Simulation summary

Crystal & Symmetry & System & Method & Remark & Result \\
\hline
Mg3Y3Cu2Ga & P-62m & (10-10) surface, 12.9 Å film & r2SCAN meta-GGA & - & surface energy 1.27 J/m² \\
SrLa2SnO6 & P21/c & (001) surface, 6.0 Å film & N12 & - & ionization energy 5.10 eV \\
ordered Mo$_{0.25}$W$_{0.75}$O$_3$ & Cm, #8 & - & r²SCAN+rVV10 & - & volume 12.2 Å³ per atom \\
Co$_9$MoTaW & R3m, #160 & $\mathrm{Nb_{Ta}}$ defect, on 1 of 4 sublattice sites & r2SCAN meta-GGA & - & density of states within about 0.4 eV of the Fermi level 0.831 states/eV per atom \\
AlLa$_2$OSr & P2/m, #10 & $\mathrm{B_{O}}$ defect, on 1 of 6 sublattice sites & optB88-vdW & doubtful: it includes the strain energy of another functional's geometry & substitution energy 7.42 eV \\
(110)-oriented CaCuY$_2$ surface & P4/mmm, #123 & film 4.9 angstroms in thickness & HSEsol+SOC & - & work function 2.98 eV \\
TaMoFe4 & P-3m1 & - & PBEsol+DMFT & - & largest lasting moment of a d shell in the paramagnet 0.507 μB; largest instantaneous moment of a d shell 1.866 μB; mass enhancement of the quasiparticles 1.555 \\
(111)-oriented Al$_2$CTi$_6$ surface & Fm$\bar{3}$m, #225 & film 9.4 angstroms in thickness & r2SCAN meta-GGA & doubtful: it includes the strain energy of another functional's geometry & surface energy 1.90 J/m² \\
(100)-oriented AsCu$_2$SbSr surface & P4/nmm, #129 & film 4.4 angstroms in thickness & r2SCAN meta-GGA & - & calculated band gap 0.00 eV \\
Ga$_4$InLa$_2$Pt$_3$ & P$\bar{4}$m2, #115 & - & r2SCAN meta-GGA & - & lattice constant a 4.348 Å; lattice constant c 10.74 Å \\
(100)-oriented AgAuH$_6$Rb$_2$ surface & I4/mmm, #139 & film 8.7 angstroms in thickness & HSE06 hybrid DFT & - & calculated smallest direct gap 3.754 eV \\
Ba$_7$Cl$_2$F$_{12}$ & P$\bar{6}$, #174 & $\mathrm{V_{Cl}}^{0}$ defect (15-fold site), 42-site supercell & r2SCAN meta-GGA & - & net spin moment of the cell 1 μB; largest spin moment on one atom 0.016 μB \\
(100)-oriented Ca$_2$GePd$_2$ surface & C2/c, #15 & film 9.4 angstroms in thickness & HSE06 hybrid DFT & - & calculated band gap 0.00 eV \\
Cu$_4$Pd$_4$Pt & I4/mmm, #139 & - & DFT-LDA & - & density of states within about 0.2 eV of the Fermi level 0.791 states/eV per atom \\
Ti2SiAsTe2 & P-4m2 & - & rVV10 & without LO-TO splitting & highest zone-center phonon 329 cm⁻¹ \\
zirconium(II) iodide (ZrI$_2$) & - & $\mathrm{V_{Zr}}^{0}$ defect in a sheet, 36-site supercell & HSE06 hybrid DFT & doubtful: the run may have ended in a false, metastable or unconverged electronic or spin state & electron affinity 3.71 eV \\